DFT results

## rhombohedral In2TeSe(11-20) slab (R-3m), film thickness 8.5 Å
PET-MAD-S 1.6 (machine-learned potential) results
E_surf: 0.30 J/m²

## tetragonal VW4Si3(1 0 1) slab (I4/mcm), film thickness 10.7 Å
rev-vdW-DF2 results
remark: doubtful: it includes the strain energy of another functional's geometry
E_surf: 2.68 J/m²